Simulation summary

With r²SCAN, we obtain for Ta2ZnO6 (No. 60) a mass per unit volume of 8.49 g/cm^3, a ΔE vs. competing phases of -17 meV per atom and an energy of cohesion of 6.62 eV/atom.

Calculations on interstitial P in GaAl3O6 (R-3) with the study of a defect (r2SCAN, against HSE06's band edges) yield an E_f(defect) at EF = (EV + EC)/2 for the most favorable chemical potentials of 8.38 eV and a ΔEf of the interstitial (EF at mid-gap, μ of the pure element) of 7.65 eV.

With G0W0 with spin-orbit coupling, we obtain for InRbH2 (No. 63) a computed band-gap energy of 2.0 eV.

Calculations on NiBeP (Pnma) (no spin) with r²SCAN yield an atomic volume of 11 Å³/atom.

Calculations on Ca3Ge4 (No. 176) with r²SCAN yield a mass per unit volume of 4.11 g/cm^3, a ΔE vs. competing phases of 13 meV per atom and an energy of cohesion of 3.77 eV/atom.

Calculations on Ta7S12 (No. 12) with r2SCAN+D4 yield a mass per unit volume of 7.72 g/cm^3, a ΔE vs. competing phases of 16 meV per atom and a N(EF) of 0.39 per eV per atom.

With GGA-PBEsol, we obtain for the rocksaline MoMgN2 (10-10) surface an E_surf of 2.7 J/m^2.

Calculations on ordered Mg0.75Zn0.25S (No. 221) with r²SCAN yield a total magnetic moment per atom of 0.0 μB/atom.

With r2SCAN+rVV10, we obtain for In2Rb4Te5 (No. 2) a mass per unit volume of 4.37 g/cm^3, a ΔE vs. competing phases of 15 meV per atom and an energy of cohesion of 2.91 eV/atom.

Calculations on Ta5N6 (No. 193) with GGA-PBEsol yield a modulus of elasticity in shear of 184 GPa and a modulus of elasticity of 461 GPa.

With r²SCAN, we obtain for the ordered W0.125Mo0.875 (01-11) surface (No. 166) an E_surf of 3.3 J/m^2.

Calculations on Be8Ag16Si8Te31Se (No. 1) with HSEsol yield an atomic volume of 27 Å³/atom.

Calculations on HfSeS (No. 156) with r2SCAN+rVV10 yield a total magnetic moment per atom of 0.0 μB/atom.

With HSE, we obtain for WLa6O12 (No. 148) a formation enthalpy of -3.3 eV/atom. In the lab, WLa6O12 (phase not stated) shows a formation enthalpy of -6412 kJ/mol.

Calculations on Y3Si6N11 (P4bm) with HSE yield a computed smallest valence-to-conduction band separation at the same k-point of 4.34 eV and a computed fundamental gap including spin–orbit effects of 4.29 eV.

Calculations on cubic SnCsBr3 (No. 221) with HSE yield a computed smallest valence-to-conduction band separation at the same k-point of 0.68 eV.

With HSE06 with spin-orbit coupling where it matters, at 300 K, we obtain for Cd2HgSe2S (No. 36) a HSE06 density-of-states hole mass mdh of 0.89 m0.

Calculations on Zn2Cd2Te3Se (No. 5) with G0W0 with spin-orbit coupling yield a computed band-gap energy of 1.8 eV.

With r²SCAN, we obtain for a (111) slab of auricupride (AuCu3) a COOH adsorption energy (r2SCAN) of -0.64 eV, a HCOO adsorption energy (r2SCAN) of -1.34 eV and a r2SCAN adsorption energy difference (COOH minus HCOO) of 0.7 eV.

Calculations on Zn3Ba (No. 59) with r2SCAN+rVV10 yield a formation enthalpy of -0.2 eV/atom.

With r²SCAN, we obtain for the GaBi2O5 (20-1) surface (No. 15) an E_surf of 0.6 J/m^2.

Calculations on the InCu2Te3 (110) surface (No. 9) with r2SCAN+rVV10 yield an E_surf of 0.5 J/m^2.

Calculations on Ni7Hf3Si4 (No. 12) with r²SCAN yield a formation enthalpy of -0.7 eV/atom.

With RPBE, we obtain for the Ta5Si3N (0001) surface (No. 193) a ΔE_CO* (RPBE) of -1.73 eV.

Calculations on MoMgBa2O6 (No. 225) with r2SCAN+rVV10 yield a modulus of elasticity in shear of 86 GPa and a modulus of elasticity of 213 GPa.

Calculations on Hf3GeN2 (P63/mmc) with r²SCAN yield an atomic volume of 14 Å³/atom.

Calculations on the Hf4NaN5 (011) surface (No. 71) with r²SCAN yield a work function φ of 1.4 eV.

Calculations on wolframite-type WNiO4 with r2SCAN+U+rVV10 yield a total magnetic moment per atom of 0.0 μB/atom.

With r2SCAN+rVV10, we obtain for orthorhombic CoP a largest atomic magnetic moment of 0.31 Bohr magnetons, a magnetic polarization J of 0.15 T, a magnitude of the spin polarization at the Fermi level of 53 % and a magnetic energy difference ΔE = E_other − EFM (lowest-energy other order) of 5.9 meV per magnetic atom.

Calculations on the B2 CuSc (110) surface (No. 221) with r²SCAN yield an Ead of H using r²SCAN of -0.839 eV.

With r²SCAN, we obtain for V_Bi× in Bi2SrO6 (No. 162) a change in total supercell magnetisation on introducing a vacancy of 1 Bohr magnetons.

With r2SCAN+rVV10, without spin-orbit coupling, over all directions, we obtain for W2InNaO8 (No. 13) an electron band mass of 6.01 m0.